Calculated properties

Calculations on the Ru-Ir compound RuIr7 (Fm-3m, #225) with rev-vdW-DF2 yield a mean density of states in a window of roughly ±0.4 eV centred on E_F of 0.963 states/eV per atom.

With r²SCAN+rVV10, we obtain for O(i)⁰ in ruthenium(III) iodide (P63/mcm, #193) (24-atom cell) (remark: doubtful: the cells may differ in a second way, such as a distortion that only some of them made, so their differences needn't come from the stated change) a mean density of states in a window of roughly ±0.4 eV centred on E_F of 0.559 states/eV per atom.

With r2SCAN meta-GGA, we obtain for the (010) surface of TaNb2Mo3 (Amm2) (9.6 Å film) a work function of 3.76 eV.

Calculations on Bi substituting for Sb (4-fold site) in BaPdAgSb2 (Cmme) (1 in 12) with mBEEF (remark: doubtful: it includes the strain energy of another functional's geometry) yield a substitution energy of 0.40 eV.

Calculations on the (100) surface plane of barium magnesium phosphide Ba2MgP2 (Cmc21, #36) (4.4 Å film) with HSE06 hybrid DFT yield an electron affinity of 1.16 eV.

Calculations on the (11-20) surface plane of scandium aluminum silicide ScAl2Si2 (P-3m1, #164) (10.3 Å film) with r2SCAN meta-GGA yield a work function of 4.23 eV.

With PET-MAD-S 1.6 (machine-learned potential), we obtain for a B4PAs2Sb(11-20) slab (R3m, #160) (5.1 Å film) a surface energy of 1.44 J m⁻².

Calculations on Va(In)⁰ (site 2 of 6) in In6AlPSb6 (P1, #1) (28-atom cell, from the pure elements) with HSE06 hybrid DFT (remark: doubtful: it includes the strain energy of another functional's geometry) yield a formation energy E_f of 3.60 eV.